{"compound": "cyclo[CH2CH2CH2CHCH] adsorbed on Al-terminated Al3Ta(110)", "method": "detailed balance with unit sticking on r2SCAN+rVV10//rev-vdW-DF2", "remark": "the same calculation in rev-vdW-DF2 missed its lab check on binding energies", "log10 of the desorption rate constant in s⁻¹ (200 °C)": 12.2, "log10 of the desorption rate constant in s⁻¹ (300 °C)": 13.1, "log10 of the desorption rate constant in s⁻¹ (400 °C)": 13.7}